S at the Σ5 CSL twist boundary on the (001) plane of fcc Cu, 1.56 solute atoms per nm²; PBEsol (remark: the same calculation in r2SCAN missed its lab check); strongest-binding-site segregation energy, relative to the most stable site in bulk Cu (negative if bound): -0.64 eV